## clean Ru(0001), reaction Ru(EtCp)2 → C14H17Ru* + H* (by C-H scission; Ru(EtCp)2 = bis(ethylcyclopentadienyl)ruthenium) at a full inhibitor layer of pyridine (bound by pyridine → pyridine*; 2.5 per nm²), 1.57 nm² cell
r2SCAN+rVV10 results
remark: other bonds change too; the inhibitors move aside, over an unknown barrier
reacting C-H distance at the transition state: 1.37 angstrom
reacting H-Ru distance at the transition state: 2.65 angstrom
reacting C-Ru distance at the transition state: 2.39 angstrom

## clean W(110), reaction Hf(NEtMe)4 → C12H31HfN4* + H* (by C-H scission; Hf(NEtMe)4 = tetrakis(ethylmethylamido)hafnium) at a full inhibitor layer of aniline (bound by aniline → C6H6N* + ½ H2; 2.0 per nm²), less one molecule per cell,, 1.48 nm² cell
r2SCAN+rVV10 results
remark: an unconfirmed saddle
reacting C-H distance at the transition state: 1.47 angstrom
reacting H-W distance at the transition state: 1.81 angstrom
reacting C-W distance at the transition state: 2.42 angstrom

## clean Cu(110), reaction Hf(NMe2)4 → C8H23HfN4* + H* (by C-H scission; Hf(NMe2)4 = tetrakis(dimethylamido)hafnium) at a full inhibitor layer of butanethiol (bound by BuSH → C4H9S* + ½ H2; 5.6 per nm²), less one molecule per cell,, 1.08 nm² cell
r2SCAN+rVV10 results
remark: the inhibitors move aside, over an unknown barrier
reacting C-H distance at the transition state: 1.99 angstrom
reacting H-Cu distance at the transition state: 1.68 angstrom
reacting C-Cu distance at the transition state: 3.39 angstrom